Computed values

When a (0001) slab of Pd-Au-Zn compound PdAu8Zn6 (No. 148) (10.6 Å film) is calculated with SOGGA (remark: doubtful), the D(E) averaged from about 0.2 eV below to about 0.2 eV above E_F is 0.282 states/eV per atom.
When Ge3C (No. 44) is calculated with BEEF-vdW, the D(E) averaged from about 0.2 eV below to about 0.2 eV above E_F is 0.216 states/eV per atom.
We ran DFT-PBEsol on a (11-20) slab of Ba-La-Au-Sn compound BaLaAu2Sn2 (No. 164) (7.2 Å film) and found that its D(E) averaged from about 0.2 eV below to about 0.2 eV above E_F is 0.746 states/eV per atom.
We ran r²SCAN+rVV10 on the (110) surface of PtNiZn3 (C2/c) (8.2 Å film) and found that its D(E) averaged from about 0.2 eV below to about 0.2 eV above E_F is 0.352 states/eV per atom.